According to DFT (r2SCAN), MnFe(CN)6 in Fm-3m has a net magnetic moment of 0.21 μB per atom.

According to r²SCAN+U, Bi2MnFeO6 in C2/m, No. 12 has a net magnetic moment of 0.00 μB per atom.